S on As's site in cubic BAs (F-43m) (charge +1) was studied in HSE, where its onsite force constant Φii of the sulfur atom along any direction equals 16.2 eV/Å².

Within GGA-PBEsol, substitutional S on the C site in 3C-carborundum (F-43m) (charge state +2) is found to have an onsite force constant Φii of the sulfur atom along any direction of 18.6 eV/Å².

Substitutional S on the O site in ZnO (zinc(II) oxide) (neutral charge state) was studied in GGA-PBEsol, where its minimum principal value of the onsite force-constant tensor Φii of the sulfur atom equals 12.8 eV/Å², its S self-force constant in the principal direction of intermediate stiffness equals 13.1 eV/Å² and its maximum principal value of the onsite force-constant tensor Φii of the sulfur atom equals 13.1 eV/Å².

S on a lattice site in cubic diamond (carbon) (net charge: +1, unpaired electrons: 1) was studied in GGA-PBEsol (remark: from a small supercell, whose images affect the defect strongly; the force constants are rough), where its minimum principal value of the onsite force-constant tensor Φii of the sulfur atom equals 33.6 eV/Å², its S self-force constant in the principal direction of intermediate stiffness equals 46.9 eV/Å² and its maximum principal value of the onsite force-constant tensor Φii of the sulfur atom equals 46.9 eV/Å².